{"compound": "single V atom on freestanding monolayer 1H-WSe₂ with one W and its six coordinating Se atoms removed", "system": "activated state for permeation through the membrane", "method": "r2SCAN+rVV10", "deformation energy of the sheet [eV]": 0.65}
{"compound": "one Hf atom on free-standing monolayer 1H-WSe2 with two neighbouring Se vacancies in the upper face", "system": "at the transition state for passing through", "method": "r2SCAN+rVV10", "deformation energy of the sheet [eV]": 3.48}
{"compound": "single Mg atom on Se-deficient freestanding monolayer 1H-WSe₂, two neighbouring Se atoms removed from the top surface", "system": "activated state for permeation through the membrane", "method": "r2SCAN+rVV10", "deformation energy of the sheet [eV]": 4.90}
{"compound": "one Sr atom on free-standing monolayer 1H-MoS2 with three empty S columns about one ring", "system": "at the transition state for passing through", "method": "r2SCAN+rVV10", "deformation energy of the sheet [eV]": 3.50}